Computed values

| Compound | System | Theory | Remark | Site-to-site variation (1σ) in the Zn 2p core-level shift across the 8 sites where the atom in question is Zn [eV] |
|---|---|---|---|---|
| a-In–Ga–Zn–O with cation ratio In:Ga:Zn = 4:2:3 | nearest metal to an H on metal at an O vacancy holding one H (charge -1; with two electrons trapped on metals) | r2SCAN ΔSCF | not checked against measurements; a learned potential made the glass; most sites may ionize in a larger cell; most sites are probably less stable than at charge +1 | 0.18 |